Computed values

Q: What does PET-OMat-S (machine-learned potential) give for Rh₃MoTi₄ in P4/mmm, tetragonal?
A: The Hill-averaged shear modulus G_H is 32.93 GPa, the Young's modulus (Voigt–Reuss–Hill average) is 93.02 GPa, the elastic constant C11 is 204.3 GPa, the elastic constant C12 is 196.7 GPa, the elastic constant C13 is 122.0 GPa and the elastic constant C33 is 307.5 GPa.

Task: estimate the EAM (force field) result for NiMoTi₂ in P4/mmm, tetragonal (on the lattice of Ti2MoPd).
Answer: Hill-averaged shear modulus G_H 48.73 GPa, Young's modulus (Voigt–Reuss–Hill average) 127.1 GPa, elastic constant C11 166.6 GPa, elastic constant C12 85.67 GPa, elastic constant C13 89.42 GPa and elastic constant C33 122.4 GPa